First-principles data

PBEsol ΔSCF on r2SCAN+rVV10 geometries run on hydroxylated (-111) face of monoclinic-phase ZrO2 bearing 4.5 bridging OH groups per square nanometer, Zr atom (in C4H13N2OZr; bonded to 2 N and O, and to 2 O of the surface) of the adsorbed product of the step O-Zr(NMe2)3* + H2O → O-Zr(NMe2)2(OH)* + HNMe2 (earlier: Zr(NMe2)4 binds at O-H and loses NMe2 as HNMe2), 0.75 nm⁻² coverage (remark: not checked against measurements; the product may have lower forms; less sure for a transition metal in a compound) finished: core-level Zr 3d5/2 binding-energy shift (relative to Zr bonded to 4 N in gaseous Zr(NMe2)4) = 0.36 eV